DFT results

DFT-r2SCAN gives a neutral Zr vacancy (next to 12 Co and 4 Zr) in Zr3Co8Zn [Cm] (36-atom cell) a density of states within about 0.4 eV of the Fermi level of 0.874 states/eV per atom, a spin polarisation near the Fermi level of -42.06 %, a net spin moment of the cell of 30.14 μB and a largest spin moment on one atom of 1.743 μB.